Simulation summary

| Crystal | System | Theory | Remark | Result |
|---|---|---|---|---|
| one Cl atom on free-standing graphene with a divacancy | at the transition state for passing through | r2SCAN+rVV10 | bonds of the sheet break open | perpendicular distance to the sheet mid-plane 0.56 Å; Bader charge q on the Cl atom 0.11 e; Cl magnetic moment integrated in the PAW sphere 0.02 Bohr magnetons; minimum Cl(guest)–C(sheet) distance 1.73 Å; largest sheet-atom displacement 0.60 Å; sheet deformation energy 2.66 eV |
| lone Hf atom on free-standing trigonal-prismatic (1H) monolayer MoS2 with two O replacing the stacked S pair of one column | at its landing site | r2SCAN+rVV10 | this method missed its lab check; the atom pulls one of the sheet's from its place | perpendicular distance from the mid-plane of the sheet 2.24 Å |
| lone indium (In) atom on free-standing pristine monolayer 1H-MoS2, lattice stretched 2% in both in-plane directions | at its landing site | r2SCAN+rVV10 | this method missed its lab check | perpendicular distance from the mid-plane of the sheet 3.69 Å |
| Sr adatom on a free-standing 1T-HfS2 monolayer with a nearest-neighbour S divacancy across the layer, one vacancy in the top and one in the bottom face | activated state for permeation through the membrane | r2SCAN+rVV10 | - | perpendicular distance from the mid-plane of the sheet 1.83 Å; Sr Bader charge 1.56 e; local magnetic moment on the Sr atom from Hirshfeld partitioning 0.00 Bohr magnetons; total magnetisation 0.0 Bohr magnetons; shortest Sr-S distance 2.94 Å; shortest Sr-Hf distance 3.44 Å |
| one In atom on free-standing pristine graphene, at 4% biaxial tension | where it lands | r2SCAN+rVV10 | this method missed its lab check | perpendicular distance from the mid-plane of the sheet 2.39 Å |
| lone chromium (Cr) atom on free-standing pristine monolayer 1H-WSe2, lattice stretched 6% in both in-plane directions | at the site of strongest binding | r2SCAN+rVV10 | - | perpendicular distance from the mid-plane of the sheet 0.00 Å; Cr Bader charge 0.81 e; local magnetic moment on the Cr atom from Hirshfeld partitioning 1.50 Bohr magnetons; total magnetisation 2 Bohr magnetons; shortest Cr-W distance 2.42 Å; shortest Cr-Se distance 2.53 Å |
| one Na atom on free-standing monolayer 1H-TaS2 with two S vacancies, one in each face and as close as they can be | at its deepest site | rev-vdW-DF2 | - | perpendicular distance from the mid-plane of the sheet 2.95 Å; Na Bader charge 0.87 e; local magnetic moment on the Na atom from Hirshfeld partitioning 0.03 Bohr magnetons; total magnetisation 1.71 Bohr magnetons; shortest Na-S distance 3.06 Å; shortest Na-Ta distance 3.27 Å |
| one S atom on free-standing monolayer h-BN with a six-atom hole (one ring) | where it lands | r2SCAN+rVV10 | - | perpendicular distance to the sheet mid-plane 0.00 Å; Bader charge q on the S atom -0.24 e; S magnetic moment integrated in the PAW sphere 0.00 Bohr magnetons; minimum S(guest)–N(sheet) distance 1.79 Å; minimum S(guest)–B(sheet) distance 1.88 Å; largest sheet-atom displacement 0.36 Å |
| one F atom on suspended graphene containing a double vacancy with its 4 rim C atoms replaced by O | landing-site geometry | r2SCAN+rVV10 | - | perpendicular distance to the sheet mid-plane 1.72 Å; Bader charge q on the F atom -0.62 e; F magnetic moment integrated in the PAW sphere 0.00 Bohr magnetons; minimum F(guest)–C(sheet) distance 1.46 Å; largest sheet-atom displacement 0.40 Å; total magnetization 0.00 Bohr magnetons |
| one He atom on free-standing pristine monolayer 1H-MoTe2 | at the transition state for passing through | r2SCAN+rVV10 | - | perpendicular distance to the sheet mid-plane 0.93 Å; Bader charge q on the He atom -0.14 e; minimum He(guest)–Mo(sheet) distance 2.30 Å; minimum He(guest)–Te(sheet) distance 2.40 Å; mean in-plane outward displacement of the nearest Mo atoms from the guest (pore widening) 0.14 Å; mean in-plane outward displacement of the nearest Te atoms from the guest (pore widening) 0.20 Å |
| one Sc atom on free-standing monolayer 1T-PtS2 with two S vacancies, one in each face and as close as they can be | at the transition state for passing through | r2SCAN+rVV10 | - | perpendicular distance from the mid-plane of the sheet 0.23 Å; Sc Bader charge 1.72 e; local magnetic moment on the Sc atom from Hirshfeld partitioning 0.02 Bohr magnetons; total magnetisation 1 Bohr magnetons; shortest Sc-S distance 2.40 Å; shortest Sc-Pt distance 2.46 Å |
| one Ne atom on free-standing graphene with a 16-atom hole (four rings, fused as in pyrene) whose 10 rim atoms are replaced by O | in the van der Waals well | r2SCAN+rVV10 | - | perpendicular distance to the sheet mid-plane 0.85 Å; off-center distance from the middle of the defect, parallel to the surface 1.83 Å; Bader charge q on the Ne atom -0.01 e; minimum Ne(guest)–O(sheet) distance 3.12 Å; largest sheet-atom displacement 0.00 Å; total magnetization 0.00 Bohr magnetons |